DFT results

Task: estimate the r²SCAN+rVV10 result for the reaction Hf(NMe2)4 → HfC8H24N4(H)* (in which the surface's O-H bond parts, with what it took from the surface in brackets; Hf(NMe2)4 = tetrakis(dimethylamido)hafnium) at a full inhibitor layer of butanoic acid (bound by nPrCOOH + OH* → C4H7O2* + H2O; 5.0 per nm²) on amorphous HfO2 with 6.7 OH per nm² (1.19 nm² cell) (remark: a surface atom is drawn up, over an unknown barrier; an unconfirmed saddle; one patch of a glass that a learned potential made).
Answer: reacting N-H distance at the transition state 1.03 Å and reacting O-H distance at the transition state 2.25 Å